Simulation summary

amorphous 4:1:1 indium-gallium-zinc oxide, O atom (bonded to 2 In and 1 Ga at 1.83 to 2.09 Å), sample 3, generated by quenching, no defect introduced
functional: r2SCAN
remark: such values missed their lab check; a learned potential made the glass
quadrupole coupling C_Q of ¹⁷O: 5.19 MHz
field-gradient asymmetry η: 0.46

non-crystalline InGaZnO₄ formed by cooling at 270 kelvin per picosecond, O atom (bonded to 3 In; 3.78 Å from the defect) at an O vacancy (charge +2; the missing O was bonded to 2 In and 1 Ga; nearest metals In at 2.6 Å, In at 2.6 Å, Zn at 2.8 Å, In at 2.9 Å and Ga at 3.1 Å)
functional: r2SCAN
remark: such values missed their lab check; a learned potential made the glass
quadrupole coupling C_Q of ¹⁷O: 4.49 MHz
field-gradient asymmetry η: 0.44

amorphous 2:2:1 indium-gallium-zinc oxide, O atom (bonded to 2 Ga and 1 Zn; 3.31 Å from the defect) at interstitial H (charge -1; as a hydroxyl; nearest metals In at 2.5 Å, Zn at 2.5 Å, In at 2.9 Å, Zn at 3.0 Å and In at 3.2 Å)
functional: HSE06 on r²SCAN geometries
remark: such values missed their lab check; a learned potential made the glass; metals trap two of the electrons, and in HSE06 such forms are almost never as stable as charge +1; includes a lasting rearrangement of the glass
quadrupole coupling C_Q of ¹⁷O: 5.49 MHz

amorphous 3:1:1 indium-gallium-zinc oxide, O atom (bonded to 1 In, 1 Ga and 2 Zn; to 2 In, 1 Ga and 1 Zn without the defect; 2.17 Å from the defect) at an O vacancy holding one H (charge +1; as H on metal; the missing O was bonded to 2 In and 1 Zn; nearest metals In at 1.8 Å, Zn at 1.9 Å, In at 2.1 Å, In at 3.3 Å and Zn at 3.4 Å)
functional: HSE06 on r²SCAN geometries
remark: such values missed their lab check; a learned potential made the glass; includes a lasting rearrangement of the glass
quadrupole coupling C_Q of ¹⁷O: -2.17 MHz

amorphous 1:1:2 indium-gallium-zinc oxide, O atom (bonded to 1 In and 2 Ga; 2.78 Å from the defect) at an O vacancy holding one H (charge -1; as H on metal; the missing O was bonded to 1 Ga and 2 Zn; nearest metals Ga at 1.8 Å, Zn at 2.0 Å, Zn at 2.6 Å, Zn at 3.2 Å and Zn at 3.7 Å)
functional: HSE06 on r²SCAN geometries
remark: such values missed their lab check; a learned potential made the glass; it may ionize in a larger cell; metals trap two of the electrons, and in HSE06 such forms are almost never as stable as charge +1; includes a lasting rearrangement of the glass
quadrupole coupling C_Q of ¹⁷O: 6.06 MHz

amorphous 3:2:1 indium-gallium-zinc oxide, O atom (bonded to 2 In and 1 Ga at 1.86 to 2.11 Å) (the lower in coupling of 2 such), sample 2, generated by quenching, no defect introduced
functional: r2SCAN
remark: such values missed their lab check; a learned potential made the glass
quadrupole coupling C_Q of ¹⁷O: 5.23 MHz
field-gradient asymmetry η: 0.49

amorphous 3:1:2 indium-gallium-zinc oxide, O atom (bonded to 2 In, 1 Ga and 1 Zn; 3.39 Å from the defect) at an O vacancy (charge +2; the missing O was bonded to 2 In and 1 Ga; nearest metals Ga at 2.4 Å, In at 2.6 Å, Ga at 3.2 Å, In at 3.3 Å and Zn at 3.4 Å)
functional: r2SCAN
remark: such values missed their lab check; a learned potential made the glass
quadrupole coupling C_Q of ¹⁷O: -1.56 MHz
field-gradient asymmetry η: 0.16

a-InZnO (In:Zn = 1:5), O atom (bonded to 4 Zn at 1.91 to 2.05 Å), sample 2, generated by quenching, no defect introduced
functional: r2SCAN
remark: such values missed their lab check; a learned potential made the glass; the sign means little, as η is near 1
quadrupole coupling C_Q of ¹⁷O: 2.02 MHz
field-gradient asymmetry η: 0.92

In₂O₃ with an amorphous structure, O atom (bonded to 3 In; 3.74 Å from the defect) at an O vacancy holding one H (charge +1; as H on metal; the missing O was bonded to 3 In; nearest metals In at 1.9 Å, In at 2.3 Å, In at 2.4 Å, In at 3.4 Å and In at 4.0 Å)
functional: HSE06 on r²SCAN geometries
remark: such values missed their lab check; a learned potential made the glass
quadrupole coupling C_Q of ¹⁷O: 4.54 MHz

amorphous In-Ga-Zn oxide (In:Ga:Zn = 4:2:3), O atom (bonded to 1 In, 1 Ga and 2 Zn; 3.12 Å from the defect) at interstitial H (charge +1; as a hydroxyl; nearest metals Zn at 2.3 Å, In at 2.4 Å, Ga at 2.5 Å, Zn at 2.7 Å and In at 3.0 Å)
functional: LAK on r²SCAN geometries
remark: such values missed their lab check; a learned potential made the glass; includes a lasting rearrangement of the glass
quadrupole coupling C_Q of ¹⁷O: 2.57 MHz

amorphous 1:3:2 indium-gallium-zinc oxide, O atom (bonded to 2 In, 1 Ga and 1 Zn; 3.58 Å from the defect) at interstitial H (charge -1; as a hydroxyl; nearest metals Zn at 2.6 Å, Ga at 2.6 Å, Ga at 2.7 Å, In at 3.3 Å and In at 3.3 Å)
functional: HSE06 on r²SCAN geometries
remark: such values missed their lab check; a learned potential made the glass; metals trap two of the electrons, and in HSE06 such forms are almost never as stable as charge +1
quadrupole coupling C_Q of ¹⁷O: 2.21 MHz

amorphous 10:1:1 indium-gallium-zinc oxide, O atom (bonded to 2 In and 1 Ga; 3.40 Å from the defect) at an O vacancy (charge +2; the missing O was bonded to 3 In; nearest metals In at 2.3 Å, In at 2.5 Å, In at 3.0 Å, In at 3.2 Å and In at 3.5 Å)
functional: HSE06 on r²SCAN geometries
remark: such values missed their lab check; a learned potential made the glass
quadrupole coupling C_Q of ¹⁷O: 7.17 MHz

amorphous In-Zn oxide (In:Zn = 1:3), O atom (bonded to 1 In and 2 Zn; to 1 In and 4 Zn without the defect; 3.76 Å from the defect) at interstitial H (charge +1; as a hydroxyl; nearest metals Zn at 2.3 Å, Zn at 2.4 Å, Zn at 2.4 Å, Zn at 2.6 Å and Zn at 2.6 Å)
functional: LAK on r²SCAN geometries
remark: such values missed their lab check; a learned potential made the glass
quadrupole coupling C_Q of ¹⁷O: 3.04 MHz

amorphous 2:1:2 indium-gallium-zinc oxide, O atom (bonded to 1 In, 1 Ga and 1 Zn; 1.65 Å from the defect) at interstitial H (charge -1; as a hydroxyl; nearest metals Ga at 2.4 Å, Zn at 2.4 Å, Zn at 2.6 Å, Zn at 2.7 Å and Zn at 2.9 Å)
functional: HSE06 on r²SCAN geometries
remark: such values missed their lab check; a learned potential made the glass; metals trap two of the electrons, and in HSE06 such forms are almost never as stable as charge +1; includes a lasting rearrangement of the glass
quadrupole coupling C_Q of ¹⁷O: 4.63 MHz

Ga₂O₃ with an amorphous structure, O atom (neighbours Ga at 1.77 Å (which has 4 O), Ga at 1.94 Å (3 O), Ga at 1.95 Å (6 O); 3.23 Å from the defect) at an O vacancy (charge 0; the missing O was bonded to 3 Ga; nearest metals Ga at 1.7 Å, Ga at 1.9 Å, Ga at 3.1 Å, Ga at 3.2 Å and Ga at 3.7 Å)
functional: LAK on r²SCAN geometries
remark: such values missed their lab check; a learned potential made the glass; includes a lasting rearrangement of the glass
quadrupole coupling C_Q of ¹⁷O: 4.83 MHz
field-gradient asymmetry η: 0.33

a-InZnO (In:Zn = 1:1), O atom (bonded to 1 In and 3 Zn; 3.42 Å from the defect) at interstitial H (charge -1; as a hydroxyl; nearest metals Zn at 2.4 Å, Zn at 2.4 Å, Zn at 2.5 Å, In at 2.7 Å and In at 3.0 Å)
functional: r2SCAN
remark: such values missed their lab check; a learned potential made the glass; it may ionize in a larger cell; metals trap two of the electrons, and in HSE06 such forms are almost never as stable as charge +1; the sign means little, as η is near 1
quadrupole coupling C_Q of ¹⁷O: 0.95 MHz
field-gradient asymmetry η: 0.94

amorphous In-Ga oxide (In:Ga = 3:1), O atom (bonded to 2 In and 1 Ga at 1.81 to 2.19 Å), defect-free, quenched sample 2
functional: r²SCAN with semicore states
remark: such values missed their lab check; a learned potential made the glass
quadrupole coupling C_Q of ¹⁷O: 5.38 MHz

amorphous 5:1:3 indium-gallium-zinc oxide, O atom (bonded to 1 Ga and 2 Zn; 1.67 Å from the defect) at interstitial H (charge -1; as a hydroxyl; nearest metals Ga at 2.4 Å, Ga at 2.5 Å, In at 2.6 Å, Zn at 3.0 Å and In at 3.1 Å)
functional: r2SCAN
remark: such values missed their lab check; a learned potential made the glass; it may ionize in a larger cell; metals trap two of the electrons, and in HSE06 such forms are almost never as stable as charge +1; includes a lasting rearrangement of the glass
quadrupole coupling C_Q of ¹⁷O: -2.98 MHz
field-gradient asymmetry η: 0.34

amorphous 1:1:4 indium-gallium-zinc oxide, O atom (bonded to 1 In, 1 Ga and 1 Zn; to 1 In, 1 Ga and 2 Zn without the defect; 3.53 Å from the defect) at interstitial H (charge +1; as a hydroxyl; nearest metals Ga at 2.5 Å, Zn at 2.5 Å, Zn at 2.5 Å, Zn at 2.6 Å and Zn at 2.9 Å)
functional: LAK on r²SCAN geometries
remark: such values missed their lab check; a learned potential made the glass; the sign means little, as η is near 1
quadrupole coupling C_Q of ¹⁷O: 2.77 MHz

a-InZnO (In:Zn = 1:2), O atom (neighbours Zn at 2.01 Å (which has 4 O), Zn at 2.03 Å (5 O), In at 2.05 Å (4 O), In at 2.25 Å (4 O); 2.44 Å from the defect) at an O vacancy (charge 0; the missing O was bonded to 4 In; nearest metals In at 1.7 Å, In at 1.8 Å, In at 2.5 Å, Zn at 2.9 Å and In at 2.9 Å)
functional: LAK on r²SCAN geometries
remark: such values missed their lab check; a learned potential made the glass; includes a lasting rearrangement of the glass
quadrupole coupling C_Q of ¹⁷O: 3.41 MHz
field-gradient asymmetry η: 0.28